Calculated properties

According to r2SCAN on HSE06 geometries, Mn on Ga's site next to interstitial N in wurtzite GaN in P63mc (charge +1, spin 2, about Cs symmetry, nucleus: Ga with 4 N at 1.93 to 1.96 Å, 3.22 Å from the atom with the most spin, mean of 2 alike) (remark: a state with opposed spins is lower; not HSE06's ground state) has a C_Q(⁶⁹Ga) of -6.32 MHz and a net spin within the atom's Voronoi cell of 0.010 electrons.